DFT results

r2SCAN on r2SCAN+rVV10 geometries gives a surface Mo atom (bonded to 10 Mo, and to 2 C of the adsorbate; 0.1 Å above the adsorbate-free surface's top heavy atom) beside reacted tricarbonyl(2,3-dimethylbutadiene)ruthenium (split into C8H10O2Ru (on Mo) and CO (on Mo)) on pristine molybdenum (110) substrate (adsorbed at a surface density of 0.89 × 10¹⁴ per cm²) (remark: other products may be lower) a ground-state Bader charge of Mo of 0.55 e and a Bader charge on core-ionised Mo, counting the hole's positive charge of 0.08 e.